First-principles data

At the r2SCAN+rVV10 level, K$_2$Ca$_3$Br$_8$ (space group C2/m) shows a minimum Ca–Br interatomic distance of 2.85 angstrom and a minimum K–Br interatomic distance of 3.22 angstrom.

According to r2SCAN+U, hexagonal Ce$_2$O$_3$ has a K/μ of 2.82, a speed of longitudinal sound waves of 5.20 km s⁻¹, a v$_t$ of 2.55 km s⁻¹, an average sound velocity of 2.87 km s⁻¹, a Debye temp. of 340 K and a minimum lattice thermal conductivity of 0.91 W/(m K).

According to r2SCAN meta-GGA, Cu$_3$Te$_2$ (space group P$\bar{4}$2$_1$m) has a DOS at E$_F$ with SOC of 0.72 per eV per atom.

At the r2SCAN+U level, BaLa4Cr4TiO15 (space group Cmmm) shows a Ba-site V$_{zz}$ of -3.80 ×10²¹ V/m², a Ba quadrupolar asymmetry parameter η$_Q$ of 0.14, a Ba quadrupolar coupling constant C$_Q$ (absolute value) of 21.7 MHz, a highest-frequency Ba NQR line of 10.9 MHz, a Ti-site V$_{zz}$ of -1.50 ×10²¹ V/m² and a Ti quadrupolar asymmetry parameter η$_Q$ of 0.66.

According to r2SCAN+U+rVV10 shifted to the HSE06 gap, RbHgFe$_2$Cl$_8$ (space group C2/m) has a RI (long-wavelength limit) of 2.09, a high-frequency dielectric constant of 4.38, a RI at 589 nm of 1.31, a long-wavelength Δn of 0.209, a birefringence at 589 nm of 1.032 and a photon energy at which the direct absorption coefficient reaches 1 μm⁻¹ of 1.39 eV.

At the r2SCAN+rVV10 shifted to the HSE06 gap level, NaLiHgSe2 (space group C2/m) shows a RI (long-wavelength limit) of 2.48, a high-frequency dielectric constant of 6.17, a RI at 589 nm of 2.85, a long-wavelength Δn of 0.615, a birefringence at 589 nm of 0.929 and a photon energy at which the direct absorption coefficient reaches 1 μm⁻¹ of 1.52 eV.

According to r2SCAN meta-GGA, LaZnSn (space group P6$_3$/mmc) has a 5s orbital population per Sn atom (occupied states) of 1.4, a mean energy of the filled tin 5s states measured from the Fermi level of -7.70 eV, a 5p orbital population per Sn atom (occupied states) of 3.4 and a mean energy of the filled tin 5p states measured from the Fermi level of -2.24 eV.

At the r2SCAN meta-GGA level, Ti$_4$N (space group Pm$\bar{3}$m) shows a Fermi-level DOS projected onto Ti 3d orbitals (per eV per Ti atom) of 0.62 and a Fermi-level DOS projected onto N 2p orbitals (per eV per N atom) of 0.020.

According to r2SCAN meta-GGA, Ca$_2$TiPd$_3$As$_4$ (space group P$\bar{4}$m2) has a minimum Pd–As interatomic distance of 2.48 angstrom, a minimum Ti–As interatomic distance of 2.57 angstrom and a minimum Ca–Pd interatomic distance of 3.18 angstrom.

At the r2SCAN meta-GGA level, Mg$_2$Pt$_2$Al (space group Immm) shows a L* value of 76, a CIE 1976 a* coordinate of 4, a color parameter b* of 2 and a CIELAB chroma C* of 4.

At the r2SCAN meta-GGA level, SrMg$_2$InSn (space group I4mm) shows a mean atomic volume of 27.9 A^3/atom.

According to r2SCAN meta-GGA, La2MgS3 (space group P-3m1) has an unscreened Drude plasma energy of 3.19 eV, a minimum unscreened plasma energy over polarizations of 0.66 eV, an energy of the lowest plasmon mode of 2.07 eV, a width of the transparent region above the plasmon frequency of 0.00 eV, a −ε$_1$/ε$_2$ at 633 nm of 0.83 and a fraction of incident sunlight absorbed by an opaque specimen of 53 %.

According to r2SCAN meta-GGA, Cs$_3$TcH$_8$ (space group I$\bar{4}$2m) has a stiffness coefficient c$_{11}$ of 41.8 GPa, a stiffness coefficient c$_{12}$ of 8.8 GPa, a stiffness coefficient c$_{13}$ of 15.3 GPa, a stiffness coefficient c$_{33}$ of 33.1 GPa, a stiffness coefficient c$_{44}$ of 9.6 GPa and a stiffness coefficient c$_{66}$ of 3.9 GPa.

According to r2SCAN+rVV10, C$_{34}$H$_{18}$O$_{20}$Sr$_5$ (space group P$\bar{1}$) has a 1s orbital population per H atom (occupied states) of 0.7, a centre of gravity of the occupied H 1s states with respect to the top of the valence band of -5.25 eV, a 2p orbital population per C atom (occupied states) of 2.6, a centre of gravity of the occupied C 2p states with respect to the top of the valence band of -4.49 eV, a 2p orbital population per O atom (occupied states) of 4.8 and a centre of gravity of the occupied O 2p states with respect to the top of the valence band of -2.75 eV.

According to r2SCAN meta-GGA, MgMo$_3$S$_4$ (space group P$\bar{1}$) has a 4d orbital population per Mo atom (occupied states) of 5.2, a centre of gravity of the occupied Mo 4d states with respect to the top of the valence band of -2.63 eV, a 3p orbital population per S atom (occupied states) of 4.7 and a centre of gravity of the occupied S 3p states with respect to the top of the valence band of -4.11 eV.

At the r2SCAN meta-GGA level, KHSi$_2$O$_5$ (space group Pnma) shows a 2p orbital population per O atom (occupied states) of 5.2 and a centre of gravity of the occupied O 2p states with respect to the top of the valence band of -2.45 eV.

At the r2SCAN+rVV10 level, Cs$_2$RbH$_3$ (space group I4/mmm) shows a 5p orbital population per Cs atom (occupied states) of 6.0, a centre of gravity of the occupied Cs 5p states with respect to the top of the valence band of -8.37 eV, a 4p orbital population per Rb atom (occupied states) of 6.0, a centre of gravity of the occupied Rb 4p states with respect to the top of the valence band of -10.87 eV, a 1s orbital population per H atom (occupied states) of 1.6 and a centre of gravity of the occupied H 1s states with respect to the top of the valence band of -0.66 eV.

At the r2SCAN meta-GGA level, Hf$_2$ZrN$_2$ (space group R$\bar{3}$m) shows an imaginary dielectric function ε$_2$ (interband only) at 0.5 eV of 42, an imaginary dielectric function ε$_2$ (interband only) at 0.75 eV of 45, an imaginary dielectric function ε$_2$ (interband only) at 1 eV of 30, an imaginary dielectric function ε$_2$ (interband only) at 1.25 eV of 29, an imaginary dielectric function ε$_2$ (interband only) at 1.5 eV of 26 and an imaginary dielectric function ε$_2$ (interband only) at 2 eV of 17.

According to r2SCAN meta-GGA, YScCu2Si2 (space group P-3m1) (remark: metallic, and in good metals electrons carry most of the heat) has a K/μ of 1.59, a speed of longitudinal sound waves of 6.15 km s⁻¹, a v$_t$ of 3.59 km s⁻¹, an average sound velocity of 3.99 km s⁻¹, a Debye temp. of 460 K and a minimum lattice thermal conductivity of 1.1 W/(m K).

According to r2SCAN meta-GGA, Zr$_2$Fe$_3$Cu (space group P6$_3$/mmc) has an imaginary dielectric function ε$_2$ (interband only) at 0.5 eV of 80, an imaginary dielectric function ε$_2$ (interband only) at 0.75 eV of 59, an imaginary dielectric function ε$_2$ (interband only) at 1 eV of 61, an imaginary dielectric function ε$_2$ (interband only) at 1.25 eV of 49, an imaginary dielectric function ε$_2$ (interband only) at 1.5 eV of 39 and an imaginary dielectric function ε$_2$ (interband only) at 2 eV of 25.

At the r2SCAN shifted to the HSE06 gap level, KCaNb$_2$O$_6$F (space group Imma) shows a photon energy at which the direct absorption coefficient reaches 1 μm⁻¹ of 4.79 eV, a computed E$_{onset}$ − E$_g$ of 0.38 eV, a photon energy at which the direct absorption coefficient reaches 10 μm⁻¹ of 5.00 eV, a linear absorption coefficient (direct transitions, 589 nm) of 0.00 per μm and an ideal PCE at 0.5 μm absorber thickness (direct transitions only) of 0.0 %.

According to r2SCAN meta-GGA, BaAg4In (space group F-43m) has a 5p orbital population per In atom (occupied states) of 2.8 and a mean energy of the filled indium 5p states measured from the Fermi level of -1.80 eV.

At the r2SCAN+U level, TbCu(SO4)(OH)3 (space group Pnma) shows an average net Bader charge per Tb atom of 2.34 e, an average net Bader charge per Cu atom of 1.26 e, an average net Bader charge per H atom of 0.60 e, an average net Bader charge per S atom of 4.11 e and an average net Bader charge per O atom of -1.36 e.

According to r2SCAN meta-GGA, Pd$_5$PtBi$_2$ (space group Pbam) has a 450 nm reflectance of 63 %, a 550 nm reflectance of 65 %, a 633 nm reflectance of 67 % and a 650 nm reflectance of 66 %.

At the r2SCAN meta-GGA level, NdMgSn (space group I4/mmm) shows an imaginary dielectric function ε$_2$ (interband only) at 3 eV of 15 and an imaginary dielectric function ε$_2$ (interband only) at 5 eV of 7.2.

According to r2SCAN+U, Mg$_2$FeSbO$_6$ (space group P2$_1$/m) has an electron effective mass m$_e$* at 10° from c of 26 m_e and a m$_n$* at 10° to the bc-plane normal of 40 m_e.

At the r2SCAN meta-GGA level, Sc$_2$Pt$_2$Al$_3$Si (space group Cm) shows a stiffness coefficient c$_{46}$ of 3.7 GPa.

According to r2SCAN+U, AgZnCrF$_6$ (space group P$\bar{3}$1c) has an Ag-site V$_{zz}$ of -1.52 ×10²¹ V/m², an Ag quadrupolar asymmetry parameter η$_Q$ of 0.00, a Zn-site V$_{zz}$ of 2.12 ×10²¹ V/m², a Zn quadrupolar asymmetry parameter η$_Q$ of 0.00, a Zn quadrupolar coupling constant C$_Q$ (absolute value) of 6.25 MHz and a highest-frequency Zn NQR line of 1.87 MHz.

At the r2SCAN meta-GGA level, Li$_2$NH (space group Pnma) shows a 2p orbital population per N atom (occupied states) of 4.8, a centre of gravity of the occupied N 2p states with respect to the top of the valence band of -2.03 eV, a 1s orbital population per H atom (occupied states) of 0.3 and a centre of gravity of the occupied H 1s states with respect to the top of the valence band of -4.73 eV.

According to r2SCAN+U, FrCuNiF$_6$ (space group Imma) has a spin polarisation at the Fermi level of -100 %.

At the r2SCAN meta-GGA level, SrCaMnS$_3$ (space group Pnma) shows a formation energy from the elements of -1.95 eV per atom.

According to r2SCAN meta-GGA, CdSe (space group Fm-3m) has an ε′(633 nm) of 13 and an absorptive part ε$_2$ of the complex permittivity for 633 nm light of 1.1.